Computed values

Compound, Symmetry, Functional, C33 [GPa], C44 [GPa], C66 [GPa], experiment
TbN, Fm-3m, PBE0, 345, 130, 130, -
bcc chromium, -, r²SCAN+D3, 324, 111, 111, "C44 100.8 GPa (bcc, single crystal, 298 K, adiabatic)"
cyanospinel potassium tetracyanomercurate, -, SCAN, 22.7, 2.5, 2.5, -
dioptase (CuSiO₃·H₂O), -, r2SCAN, 176, 43.7, 42.5, -
magnetite (ferroferric oxide), #227, AM05, 243, 63.4, 63.4, "C44 97.1 GPa (magnetite, single crystal, 298 K)"
diiron arsenide, #129, r2SCAN, 195, 22.4, 51.8, -
chalcopyrite copper gallium telluride, #122, B3LYP, 66.7, 34.1, 33.6, -
goslarite (ZnSO₄·7H₂O), -, LDA, 47.5, 14.9, 22.5, -